formula	symmetry	system	functional	remark	result
Ca2VO4	#55	-	r2SCAN+D3(BJ)-ATM	-	volume 11.8 A^3/atom
Mo6CoIr	#200	-	GAM	-	electronic DOS in a window of about ±0.4 eV centered on the Fermi energy 1.071 states/eV per atom; DOS spin polarization near EF -9.55 %; maximum local spin moment 1.769 μ_B
Sc4Co2Au	#166	(0001) face, film 7.1 angstroms in thickness	WC	doubtful: it includes the strain energy of another functional's geometry	surface formation energy 1.28 J m-2
Tl2TaCl6	#164	-	PET-OMat-S (machine-learned potential)	-	volume 31.0 A^3/atom
ZrIrNiAl	F-43m	(110) surface, 8.8 Å film	LDA	-	work function Φ 3.94 eV
HfZrTi2As2	#63	-	LDA	doubtful: it includes the strain energy of another functional's geometry	ΔHf -1.03 eV per atom
W5MoAlNi	#25	-	PET-OMat-S (machine-learned potential)	-	Hill-averaged shear modulus GH 105.6 GPa; E_Hill 276.4 GPa; highest phonon frequency at q = 0 for the cell used in the calculation 347.0 cm⁻¹; W5MoAl2–W5MoNi2 mixing energy (P-4m2 endmembers as reference) -7.272 meV per atom; Poisson's ratio (Voigt–Reuss–Hill average) 0.308; aggregate compressional wave velocity VP 5.048 km s⁻¹
ZrSeTe	-	Bi_Se defect in a sheet, 1 out of 12	rev-vdW-DF2	doubtful: it includes the strain energy of another functional's geometry	substitution energy E_sub 2.13 eV
tetragonal PbTiO3	-	Ce_Ti defect, dopant: Ce, 25%	HSE06	doubtful	unit-cell parameter c 4.855 Å
Bi3AsTe3	#11	(0 1 0) face, film 4.3 angstroms in thickness	HSE06	doubtful: it includes the strain energy of another functional's geometry	surface formation energy 0.15 J m-2
ZrPd6Zn	#123	neutral Zn_Pd defect (site 2 of 2), 32-atom cell, μi = μi(pure element)	r2SCAN-L	doubtful: it includes the strain energy of another functional's geometry	E_form -0.47 eV
PdAu2In6	#71	(0 0 1) face, film 6.9 angstroms in thickness	r2SCAN	-	surface formation energy 0.70 J m-2
Au4Al3	#139	(1 1 0) face, film 4.9 angstroms in thickness	PBEsol	-	electronic DOS in a window of about ±0.2 eV centered on the Fermi energy 0.340 states/eV per atom
Pt3Sn4	#12	(0 0 1) face, film 10.8 angstroms in thickness	r2SCAN+SOC	-	electronic DOS in a window of about ±0.2 eV centered on the Fermi energy 0.475 states/eV per atom
SnSe2	#166	2D sheet, 1 layer thick	rVV10	-	cleavage energy Ecl 0.33 J m-2
FrCdP	P4/nmm	(100) surface, 20.2 Å film	r2SCAN	-	surface formation energy 0.40 J m-2